DFT results

PET-OMat-S (machine-learned potential) run on NiSi in Pmmn, +1.5% biaxial strain in the (001) plane, other dimensions held finished: energy relative to the unstrained cell = 5.767 meV/atom, mean in-plane stress, positive in tension = 5.089 GPa